Calculated properties

* tetradymite-type Sb$_2$SeTe$_2$: PBEsol+D3(BJ) calculated energy separation between the highest filled and lowest empty states 0.016 eV
* In$_3$GaSe$_4$ [R3m], neutral vacancy on the Ga sublattice (VGa), 32-atom cell: rVV10 calculated energy separation between the highest filled and lowest empty states 0.000 eV
* WMo$_3$S$_4$Te$_4$ [P$\bar{6}$m2], Se incorporated on the S sublattice (SeS) (next to 3 Mo), 1 in 16: vdW-DF3-opt1 calculated energy separation between the highest filled and lowest empty states 0.000 eV
* β′-MoO3 [P21/c], Zr substituting for Mo (site 2 of 2), 1 in 8: HISS calculated energy separation between the highest filled and lowest empty states 2.750 eV, net spin magnetic moment per cell 2 Bohr magnetons, largest single-site spin moment (m$_{max}$) 0.834 Bohr magnetons